First-principles data

GGA-PBEsol gives KInC2O6 (R-3) a static ε_r of 7.3.

r2SCANh predicts that half-Heusler NbRuSb has a V/N of 19.3 Å³ per atom.

r²SCAN gives SnGe4SSe4 (R3m) (remark: doubtful: it relaxed to a cell whose proportions differ from the given one's by over 8%) a V/N of 24.2 Å³ per atom.

HSE06 predicts that BeZn3Se4 (Pm) (+0.8% biaxial strain in the (010) plane) has a computed bandgap of 2.82 eV.

r²SCAN predicts that GaAlAsSb (R3m) (-2% biaxial strain in the (0001) plane) has a lattice strain Δd/d_0 of the (0001) planes of 0.973 %.

GGA-PBEsol gives LiTiPdIn (F-43m) (remark: without LO-TO splitting) a top zone-centre optical mode of 400 cm-1.

SCAN predicts that CsKH2I4 (I422) (at 1 GPa) has a computed bandgap of 4.10 eV.

LDA predicts that ZrIrRhNi (Pmmm) has an average DOS within approximately ±0.2 eV of the Fermi level of 0.927 states/eV per atom and a mean Fermi speed of 3.529 10⁵ m/s.